glassy InGaZnO4, O atom (bonded to 4 Zn; 3.01 Å from the defect) at an O vacancy (charge +2; the missing O was bonded to 3 In and 1 Zn; nearest metals In at 2.2 Å, In at 2.4 Å, Zn at 2.5 Å, In at 2.5 Å and Zn at 3.1 Å) / HSE06 on r2SCAN geometries (remark: such values missed their lab check; a learned potential made the glass) / NQCC C_Q for ¹⁷O: 3.42 MHz